Calculated properties

Compound, Space group, Case, Functional, Remark, Result
NiCoGeSi, No. 25, under uniaxial strain of +2.4% in the [001] direction, GGA-PBEsol, -, longest Co–neighbour distance in the first coordination sphere 2.940 Å; mean transverse normal strain -0.772 %
TaSbO5, No. 6, +0.8% isotropic strain within the (100) plane, HSE06@PBE, -, "computed direct gap E_g,dir 3.779 eV"
MoWS2Se2, No. 187, -1.5% isotropic strain within the (0001) plane, GFN1-xTB (tight binding), doubtful: it relaxed to a cell whose proportions differ from the given one's by over 8%, volume per atom 17.7 Å³/atom
Ba2ZrTiO6, P4/mmm, -, GGA-PBE, -, cell length a 5.830 Å; lattice parameter c 4.160 Å; D_calc 5.986 g/cc; average nearest-neighbor distance 2.206 Å